DFT results

[r2SCAN+rVV10] BeHg3S4 (P2/c, monoclinic): mass per unit volume = 7.09 g/cm3, E_compound − E_competing phases = 95 meV/atom, energy of cohesion = 2.70 eV per atom
[r²SCAN] BaS3Zn2 (Pca21, orthorhombic): mass per unit volume = 4.11 g/cm3, energy of cohesion = 3.71 eV per atom
[r²SCAN] Ag4Au3Ca3 (Pnma, orthorhombic): mass per unit volume = 8.66 g/cm3, E_compound − E_competing phases = 12 meV/atom, energy of cohesion = 3.31 eV per atom, density of states at the Fermi level = 0.37 per eV per atom
[r²SCAN] ThCo (I41/amd): mass per unit volume = 11.82 g/cm3, E_compound − E_competing phases = 11 meV/atom, energy of cohesion = 5.49 eV per atom, density of states at the Fermi level = 0.73 per eV per atom
[r2SCAN+rVV10] GaHfO6Sb (P21, monoclinic): mass per unit volume = 7.77 g/cm3, E_compound − E_competing phases = 40 meV/atom, energy of cohesion = 5.79 eV per atom
[r2SCAN+rVV10] CuPtS2 (C2/m): mass per unit volume = 7.72 g/cm3, E_compound − E_competing phases = 154 meV/atom, energy of cohesion = 4.35 eV per atom, density of states at the Fermi level = 0.06 per eV per atom
[r²SCAN] Ge4Ni (I4/mmm, tetragonal): mass per unit volume = 6.78 g/cm3, E_compound − E_competing phases = 194 meV/atom, energy of cohesion = 3.95 eV per atom, density of states at the Fermi level = 0.39 per eV per atom
[r2SCAN+rVV10] MoSe6V2 (P63/mmc, hexagonal): mass per unit volume = 6.01 g/cm3, E_compound − E_competing phases = 14 meV/atom, energy of cohesion = 4.37 eV per atom, density of states at the Fermi level = 0.30 per eV per atom
[r²SCAN] Mn2O6Rh (P-31m, trigonal): mass per unit volume = 6.06 g/cm3, energy of cohesion = 4.82 eV per atom, density of states at the Fermi level = 0.242 per eV per atom
[r²SCAN] Ag3B2 (P-1, triclinic): mass per unit volume = 8.57 g/cm3, E_compound − E_competing phases = 101 meV/atom, energy of cohesion = 4.10 eV per atom, density of states at the Fermi level = 0.17 per eV per atom
[r²SCAN] F6RaSi (F-43m, cubic): mass per unit volume = 4.48 g/cm3, E_compound − E_competing phases = 47 meV/atom, energy of cohesion = 5.20 eV per atom
[r²SCAN] GeY2 (Imma, orthorhombic): mass per unit volume = 5.28 g/cm3, E_compound − E_competing phases = 41 meV/atom, energy of cohesion = 4.82 eV per atom, density of states at the Fermi level = 0.57 per eV per atom